Simulation summary

[r2SCAN+D3(BJ)-ATM] ZnAg6Ca2 [P-3m1]: volume = 20 Å³/atom
[r2SCAN+D3(BJ)] Nb2Ti2CN3 [P4/mmm]: volume = 10 Å³/atom
[PET-OMat-S (machine-learned potential)] Nb8Ge [Fmmm]: volume = 18 Å³/atom
[SevenNet-0 (machine-learned potential)] SnCu2Hf2SiP2 [P-4m2]: volume = 16 Å³/atom
[MACE-MPA-0 (machine-learned potential)] ZnCdMg2Se4 [I-42m]: volume = 27 Å³/atom
[GGA-PBEsol] KNa2Au3AsP [R3m]: volume = 23 Å³/atom
[r²SCAN] Zn4La4SiGe3 [C2]: volume = 23 Å³/atom
[EAM (force field)] TiMoPt2Al4 [Pmm2]: volume = 16 Å³/atom
[HSE] ordered Na0.5Li0.5O [Cm]: volume = 10 Å³/atom
[GGA-PBEsol] Ba2GeO2Te2 [P21/m]: volume = 25 Å³/atom
[GGA-PBEsol] Mg4In2N [I41/amd]: volume = 18 Å³/atom
[GGA-PBEsol] Ni4Pt4Mn [I4/mmm]: volume = 13 Å³/atom
[PET-OMat-S (machine-learned potential)] Ti2RuNiGe2 [Pmn21]: volume = 15 Å³/atom
[r²SCAN] GaAuZr [P6_3mc]: volume = 19 Å³/atom
[MACE-MPA-0 (machine-learned potential)] Sn7In2 [P-31m]: volume = 28 Å³/atom
[PET-MAD-S 1.6 (machine-learned potential)] GaIn3Sb2As2 [Amm2]: volume = 32 Å³/atom